Calculated properties

Sr2AlNbO6 (strontium aluminum niobate) (space group Fm-3m); HSE06; ΔEf -3.10 eV/atom
Al3In2CuY3 (space group P-62m); PET-OMAD-S (machine-learned potential) (remark: without LO-TO splitting); highest optical phonon frequency at Γ 294 cm^-1
Pd2PtTi (space group Cmcm); EAM (force field); bulk modulus B0 185 GPa
CsRbLi2S2 (space group P4mm); LDA; cell volume per atom 22.8 Å^3/atom
AgPt3Mo4 (space group Cmm2); PET-OMat-S (machine-learned potential); bulk modulus B0 241 GPa
ZnTaNb6 (space group I4/mmm); SG4; D(E) averaged from about 0.2 eV below to about 0.2 eV above EF 1.202 states/eV per atom
Ir2Sc3Mg (space group P4/mmm); OFR2; ΔEf -0.75 eV/atom
NiIrV (space group P63/mmc); GGA-PBEsol; frequency of the lowest Γ-point optical mode (negative values denote imaginary frequencies) 68.87 cm^-1
PtHfSi (space group F-43m); SCAN+rVV10; computed energy gap 1.63 eV
AlEr2La (space group P4/mmm); GGA-PBEsol (remark: doubtful); ΔEf -0.23 eV/atom
AgAu5 (space group P-62m); r²SCAN; D(E) averaged from about 0.2 eV below to about 0.2 eV above EF 0.268 states/eV per atom
RhAl (space group P4/mmm); PET-OMAD-S (machine-learned potential); elastic Debye temperature θD 488.1 K
MgCa2N6C6O6 (space group R-3); MACE-MPA-0 (machine-learned potential); G_VRH 33.20 GPa; Young's modulus (Voigt–Reuss–Hill average) 87.75 GPa; C11 192.1 GPa; C12 45.30 GPa; C13 35.82 GPa; C33 132.7 GPa
Cu2ScCaSi2 (space group P-3m1); GGA-PBEsol (remark: without LO-TO splitting); highest optical phonon frequency at Γ 339 cm^-1
IrCrZr2 (space group Cmmm); GGA-PBEsol (remark: doubtful: it relaxed to a cell whose proportions differ from the given one's by over 8%); net spin moment 0.21 μ_B/atom
InRh2Mg (space group Fm-3m); PET-OMAD-S (machine-learned potential); G_VRH 74.22 GPa; Young's modulus (Voigt–Reuss–Hill average) 190.2 GPa; C11 219.6 GPa; C12 107.9 GPa; C44 89.78 GPa; VRH Poisson's ratio 0.281
ZnMgO2 (space group P-6m2), (10-10) biaxial strain, ε = +1%; r²SCAN; strain energy Es 1.116 meV atom⁻¹; average in-plane stress (tensile positive) 1.630 GPa
W2Ti2C3 (space group C2/m); r²SCAN; ⟨dNN⟩ (W site, 4-fold coordination) 2.117 Å
Zn2Cd4STe5 (space group P3m1); PET-OMat-S+D3(BJ) (machine-learned potential); bulk modulus B0 43 GPa
BaKP (space group F-43m); PBEsol+D3(BJ) (remark: doubtful); hole effective mass (harmonic mean over directions) 1.142 m_e
Zr3N4 (zirconium(IV) nitride) (space group Pnma); PET-MAD-S 1.6+D3(BJ) (machine-learned potential); frequency of the lowest Γ-point optical mode (negative values denote imaginary frequencies) 61.96 cm^-1
InCoPt2 (space group P4/mmm); GGA-PBEsol; speed of sound (longitudinal, polycrystalline) 4.425 km/s; shear sound speed (polycrystalline) 2.192 km/s; elastic Debye temperature θD 297.1 K
In2BrCl (space group Pm); HSE06; computed energy gap 1.78 eV
VHf2CN2 (space group Imm2), in the unit cell of Hf2TiCN2; HSE06; computed energy gap 0.00 eV